- SnMoS$_{2}$Se$_{2}$ (P-6m2, hexagonal): HSE computed minimum direct band gap 1.440 eV